LaRuAsN in P4/nmm was studied in r2SCAN meta-GGA, where its principal component of the electric field gradient at the lanthanum site equals -17.6 ×10²¹ V/m², its EFG asymmetry (La) equals 0.00, its La quadrupolar coupling constant C<sub>Q</sub> (absolute value) equals 87.5 MHz, its position of the highest-frequency peak in the lanthanum NQR spectrum equals 18.8 MHz, its principal component of the electric field gradient at the ruthenium site equals 3.61 ×10²¹ V/m² and its EFG asymmetry (Ru) equals 0.00.

Within r2SCAN meta-GGA, BiRhO3 in Cmcm is found to have a shear modulus of 65.3 GPa, a Young's modulus of 171 GPa, a Poisson coefficient of 0.31, a density of 9.81 g/cm³, a bulk modulus of 150 GPa and an A^U of 1.1.

Within r2SCAN shifted to the HSE06 gap + SOC, AcIrH4 in C2/c is found to have a computed absorption edge offset above E<sub>g</sub> of 0.00 eV, a direct absorption onset at α = 10 μm⁻¹ of 2.37 eV and a maximum theoretical PV efficiency for a 0.5-micrometer-thick absorber (direct absorption only) of 22.4 %.

Within r2SCAN meta-GGA, LiCeZr<sub>2</sub>N<sub>4</sub> (lithium cerium zirconium nitride) in Cmcm, No. 63 is found to have a cell volume per atom of 12.2 A^3/atom.